| Compound | Space group | Functional | Remark | Formation energy from the elements [eV atom⁻¹] | experiment |
|---|---|---|---|---|---|
| Eu2Pd4AsP3 | Amm2, #38 | GGA-PBEsol | - | -1.0 | - |
| CaPt3P | P4mm, #99 | HSE | - | -1.0 | - |
| Mg2NbIn | P4/mmm, #123 | PET-OMat-S (machine-learned potential) | - | 0.0 | - |
| NbRu5Si4 | P4/mmm, #123 | r²SCAN+rVV10 | doubtful: it includes the strain energy of another functional's geometry | -0.6 | - |
| ZnAlB4 | Immm, #71 | GGA-PBEsol | - | 0.1 | - |
| Hf2PdGa | Fm-3m, #225 | DFT-LDA | - | -0.5 | - |
| SrLa2O4 | Fd-3m, #227 | DFT-LDA | doubtful: it includes the strain energy of another functional's geometry | -3.5 | - |
| Na2LiO3 | Cm, #8 | r²SCAN+D3(BJ) | doubtful: it includes the strain energy of another functional's geometry | -1.3 | - |
| Ti3TaC | Pm-3m | r²SCAN+D3(BJ)+SOC | - | -0.3 | - |
| K2ThSnSe4 | P2/m, #10 | r²SCAN+D3(BJ)-ATM | doubtful: it includes the strain energy of another functional's geometry | -1.5 | - |
| RbCdP | P-6m2, #187 | GGA-PBEsol | - | -0.3 | - |
| HfZr3Zn2 | P4mm, #99 | DFT-LDA | - | -0.2 | - |
| B-Ta2O5 | - | DFT-LDA | doubtful: it includes the strain energy of another functional's geometry | -3.2 | Ta2O5 (phase not stated): formation enthalpy -3.1 eV/atom (298 K) |
| ZnIr2Sn2 | P-3m1, #164 | MACE-MPA-0 (machine-learned potential) | - | -0.2 | - |
| Ba2HfTiRh2Sb4 | C222 | mBEEF | - | -0.8 | - |
| Li3Ga | Fm-3m | DFT-LDA | - | -0.2 | - |